## V$_2$MnBr$_6$ [C2/m]
r2SCAN meta-GGA results
remark: not the ground state
calculated band gap: 1.6 eV